Calculated properties

compound & symmetry & system & theory & result \\
\hline
LiFeP2O7 & P21 & - & r2SCAN+U & mean on-site force constant Φii of Li 60 N/m; mean on-site force constant Φii of Fe 264 N/m; mean on-site force constant Φii of P 1012 N/m; mean on-site force constant Φii of O 367 N/m \\
Cu6Zn3As4S12 & R3 & - & r2SCAN & Fröhlich coupling constant α for electrons 0.359; conduction-band polaron binding energy 12 meV; polaron effective mass m*p (electron) 0.66 m0; Fröhlich α (holes) 0.373; Eb (hole polaron) 13 meV; polaron-renormalised hole mass 0.75 m0 \\
gallium chromium vanadium oxide (Ga2CrVO6) & R3 & at 600 K & r2SCAN+U & lattice thermal conductivity along the a axis within a single 100 nm grain 3.6 W m-1 K-1; single-grain lattice thermal conductivity κl (b axis, 100 nm grain) 3.6 W m-1 K-1; c-axis lattice thermal conductivity of a single 100 nm grain 3.9 W m-1 K-1 \\
calcium pyrovanadate & C2/m & - & r2SCAN & highest polar LO phonon frequency 993 cm^-1 \\